DFT results

Task: estimate the r²SCAN result for S5 Sc4 Si1 Zr2 (C2/m).
Answer: G 60 GPa and Young's modulus (Y) 152 GPa

Task: estimate the r²SCAN result for B5 Ni1 V3 (Cmcm).
Answer: density 5.89 g cm⁻³ and Fermi-level density of states 0.433 per eV per atom

Task: estimate the r²SCAN result for the Bi2 O1 Rb6(213̄1) surface (R3̄).
Answer: specific surface energy 0.21 J/m2

Q: What does a photodiode's simulation (drift-diffusion, with HSE06's gap and AMSET on r²SCAN's bands) give for ZrW2O8 (P-31c) (wavelength: 213, thickness: 1000, diameter: 30, bias: 2, gap: HSE06, bands: semilocal)?
A: The photodiode f_3dB is 6.70 GHz, the quantum efficiency under 213 nm illumination is 100 %, the bandwidth-efficiency product (BEP) is 6.70 GHz and the J_sat is 834.4 A/cm².

Task: estimate the r²SCAN+rVV10 result for F2 O3 Sn4 (R3).
Answer: theoretical direct band gap 2.44 eV

Task: estimate the HSE06 result for H1 In1 O5 P1 Tl1 (Pna2₁).
Answer: theoretical VBM–CBM gap 4.83 eV

Task: estimate the r²SCAN result for a (101̄1)-oriented surface of indium tellurate (In₂TeO₆) (P321) (remark: may be polar).
Answer: specific surface energy 1.34 J/m2

Q: What does PBEsol give for Cu21 O1 Te16 (Pm)?
A: The average volume per atom is 19.4 A^3/atom.

Task: estimate the r²SCAN result for Bi2 Ca1 Hf1 La2 O4 (Amm2).
Answer: polarised reflectance contrast ΔR at 633 nm 8 points and CIELAB a* − b* 27

Q: What does r²SCAN give for Rb2Hg3Se2S2 (Pbcn)?
A: The bulk modulus B_0 is 23 GPa.

Q: What does r²SCAN give for La3Al12Sb14 (P-3m1) (no spin)?
A: The formation enthalpy is -0.46 eV atom⁻¹.

Task: estimate the r²SCAN+rVV10 result for the Ag1 Hg1 Rb1 Te2(101) surface (Pnma).
Answer: specific surface energy 0.36 J/m2